First-principles data

We ran PBEsol on Cs2PbS2O8 (R-3m) and found that its mean high-frequency relative permittivity is 3.109, its isotropically averaged refractive index n(λ → ∞) is 1.763 and its double refraction (ne − no) is -0.079.

When Al4SiO8 (C2/m) is calculated with N12, the mean high-frequency relative permittivity is 2.954 and the isotropically averaged refractive index n(λ → ∞) is 1.719. Experimentally, Al4SiO8 (2:1 mullite, Pbam) has a refractive index of 1.66 (approximate average index).

We ran r2SCAN on Mg3Nb2O8 (R-3m) and found that its mean high-frequency relative permittivity is 3.371, its isotropically averaged refractive index n(λ → ∞) is 1.836 and its double refraction (ne − no) is 0.033.

When CdZnGeSe4 (I-4) is calculated with PBEsol (remark: doubtful), the mean high-frequency relative permittivity is 8.676 and the isotropically averaged refractive index n(λ → ∞) is 2.945.